[SevenNet-0 (machine-learned potential)] TaO2Cl in P4/mmm: average volume per atom = 18.9 Å³ per atom
[DFT-LDA] Ga4P3Sb in Amm2: D_calc = 4.752 g/cc, ⟨d_NN⟩ = 2.371 angstrom, a = 3.931 angstrom, unit-cell edge length b = 7.878 angstrom, cell length c = 11.14 angstrom, average of the 4 shortest interatomic distances from the Sb site = 2.526 angstrom